Simulation summary

DFT (PBE) run on cadmium tin oxide CdSnO₃ in R32, No. 155, biaxial ε_∥ = +3%, (0001) plane finished: volume per atom = 13.9 Å³ per atom
DFT-LDA run on ScTaB2 in Pmn21, -1.5% uniaxial strain along [010] finished: computed E_gap = 0.00 eV
DFT (PBEsol) run on Ni-Cu-Al compound NiCuAl₂ in P4/mmm, No. 123 finished: θ_D from the mean sound velocity = 492.0 K
PBE+U run on potassium cobalt manganese fluoride K₂CoMnF₇ in Imma, No. 74 finished: largest on-site spin moment = 4.570 μ_B